PaBr2Cl2 (space group Cmmm, orthorhombic)
functional: r²SCAN+rVV10
electron density of states mass: 31 m_e
effective density of conduction states at 300 K: 4.2e+21 per cm³
distance to the next conduction band of its spin: 0.02 eV
hole mass: 8.4 m_e
hole density of states mass: 14 m_e
effective density of valence states at 300 K: 1.3e+21 per cm³